Computed values

When Pd on Zn's site in Sr2ZnPdO5 (space group Cmc21) (in equilibrium with the phases into which the crystal would decompose) is calculated with r2SCAN with HSE06 band edges (remark: further charges may be stable), the midgap formation energy is 1.30 eV. When the Sr$_{\mathrm{K}}$ defect in KNaS (space group Pnma) (growth conditions giving the lowest defect formation energy) is calculated with r2SCAN with HSE06 band edges (remark: further charges may be stable), the midgap formation energy is -0.42 eV. When the v$_{\mathrm{O}}$ defect in AlNOZn (space group Pmc2$_1$) is calculated with r2SCAN with HSE06 band edges (remark: further charges may be stable), the ZPL (e⁻ capture at q = +1) is 1.99 eV, the reorganisation energy λ for electron capture by a centre of charge +1 is 0.93 eV, the avg. phonon energy (e⁻ capture at q = +1) is 44 meV, the S (Huang–Rhys, lower bound) for e⁻ capture at q = +1 is 21.1, the classical barrier for nonradiative electron capture in the +1 charge state is 0.31 eV and the emission peak energy for radiative electron capture in charge state +1 is 1.07 eV. We ran DFT-HSE06 on Sn$_{\mathrm{Ge}}$-As$_{\mathrm{Ge}}$ in germanium and found that its E$_b$ (energy released on pairing) for E$_F$ at the VBM is 0.12 eV, its E$_b$ (energy released on pairing) for E$_F$ at midgap is 0.12 eV, its E$_b$ (energy released on pairing) for E$_F$ at the CBM is 0.12 eV and its E$_b$ (energy released on pairing) for neutral defects is 0.12 eV. When the (121) surface of In4Te3Se (space group P2/c) (ending in In4Te3Se over In4Te3Se) is calculated with r2SCAN+rVV10, the work function Φ is 4.50 eV. We ran DFT-r2SCAN on eta2-AlCu(51$\bar{1}$) (space group C2/m) (terminated by CuAl$_2$ over Cu$_3$Al) and found that its isotropic surface stress f (tensile positive) is 2.2 N/m. We ran DFT-r2SCAN on ordered CuIn$_{0.5}$Ga$_{0.5}$O$_2$(01$\bar{1}$1) (space group P$\bar{3}$m1) (terminated by half a layer of Ga over O, from the bulk band edges) and found that its E$_{vac}$ − E$_{VBM}$ is 4.38 eV. We ran DFT-r2SCAN on COZr$_6$(10$\bar{1}$0) (space group P$\bar{3}$1c) (terminated by half a layer of Zr$_4$O$_2$ over Zr$_4$C) and found that its isotropic surface stress f (tensile positive) is 2.2 N/m. We ran DFT-r2SCAN on iron tetraboride (space group Pnnm) and found that its magnetic moment is 0.04 μ_B/atom. When the Er$_{\mathrm{La}}$ defect in GeLa$_2$MgO$_6$ (space group R$\bar{3}$) is calculated with r2SCAN with HSE06 band edges (remark: 4f levels left out), the (+1/0) level relative to the valence band maximum is 0.67 eV and the (+1/0) level's depth below the conduction band minimum is 5.33 eV. When the Al$_{\mathrm{Sn}}$ defect in HfO$_4$Sn (space group Cmmm) is calculated with r2SCAN with HSE06 band edges (remark: further charges may be stable), the (0/-1) level relative to the valence band maximum is 0.97 eV and the (0/-1) level's depth below the conduction band minimum is 3.15 eV. When the v$_{\mathrm{O}}$ defect in C$_2$LiO$_2$ (space group C2/m) (4h position, fractional coordinates 0, 0.26, 0.5, optimal growth conditions for forming this defect) is calculated with r2SCAN with HSE06 band edges, the ΔE$_f$(q = 0) with the Fermi energy at the VBM is 2.43 eV. We ran r2SCAN with HSE06 band edges on the v$_{\mathrm{O}}$ defect in B$_2$MoO$_9$Pr$_2$ (space group P$\bar{1}$) (lattice site 2i, frac. coords [0.36, 0.06, 0.38]) (remark: further charges may be stable) and found that its number of unpaired electrons in the +2 charge state is 0.00, its number of unpaired electrons in the +1 charge state is 1 and its number of unpaired electrons in the 0 charge state is 0.00. We ran r2SCAN with HSE06 band edges on the Li$_{\mathrm{Ca}}$ defect in dolomite-type B$_2$CaO$_6$Sn (growth conditions giving the lowest defect formation energy) (remark: further charges may be stable) and found that its ΔE$_f$(q = 0) with the Fermi energy at the VBM is 2.09 eV and its ΔE$_f$(q = -1) with the Fermi energy at the VBM is 3.62 eV. We ran DFT-r2SCAN on AlGd(100) (space group Cmcm) (terminated by Gd over 2 Al) and found that its work function Φ is 2.75 eV. When the (01-12) surface of Mg5Ni3O8 (space group R-3m) (ending in Mg3NiO4 over Mg2Ni2O4, from the bulk band edges) is calculated with DFT-HSE06, the E$_{vac}$ − E$_{CBM}$ is 0.36 eV. We ran DFT-r2SCAN on PbFCl-type barium fluoride chloride(100) (terminated by half a layer of BaClF over BaClF) and found that its calculated band gap at the surface is 5.36 eV. We ran DFT-HSE06 on Sr$_{\mathrm{Hf}}$-La$_{\mathrm{Zr}}$ in ordered Hf$_{0.5}$Zr$_{0.5}$O$_2$ (space group Pc) (ordered arrangement of the alloy atoms) (remark: shallow levels aren't counted) and found that its most negative thermodynamically stable charge state is -3 e. We ran DFT-r2SCAN on Al$_2$CoMn(100) (space group P4/mmm) (terminated by MnCo over 2 Al) and found that its work function Φ is 4.01 eV. When the v$_{\mathrm{As}}$ defect in As$_4$CdIn$_4$S (space group R3m) (Wyckoff 3a (0, 0, 0.95), at the chemical potential limit that most favors the defect) is calculated with r2SCAN+rVV10 with HSE06 band edges (remark: further charges may be stable), the midgap formation energy is 1.58 eV. When the (011) surface of Sr3GaAlSn2 (space group Imm2) (ending in Sr over Sn and Ga and, on the other side, ending in Sr over Sr, Sn and Al) is calculated with DFT-r2SCAN, the surface energy γ̄ (mean of top and bottom surfaces) is 0.84 J m⁻² and the tensile surface stress averaged over both faces and all in-plane directions is 0.2 N/m. When Mn3PdO8 (space group R-3m) is calculated with r2SCAN+U+rVV10, the magnetic moment is 0.75 μ_B/atom. We ran DFT-r2SCAN on BIrPd(111) (space group Fdd2) (terminated by B over Ir and, on the other side, terminated by Pd over Pd and Pd) and found that its surface energy γ̄ (mean of top and bottom surfaces) is 1.99 J m⁻² and its tensile surface stress averaged over both faces and all in-plane directions is 2.4 N/m. When the H$_{\mathrm{i}}$ defect in hexagonal yttrium indate (space group P6$_3$cm) (growth conditions giving the lowest defect formation energy) is calculated with r2SCAN with HSE06 band edges, the ΔE$_f$(q = +1) with the Fermi energy at the VBM is -1.74 eV and the ΔE$_f$(q = -1) with the Fermi energy at the VBM is 4.85 eV.